1. Zn at the (11-24)[1-100] symmetric tilt grain boundary of hcp Ru, one solute atom per 0.65 nm²: r²SCAN (remark: not checked against measurements; the host has moments that may be an artifact) free-surface segregation energy from a substitutional site in bulk Ru (negative if bound) (solute at its most stable site on either fracture surface) -1.89 eV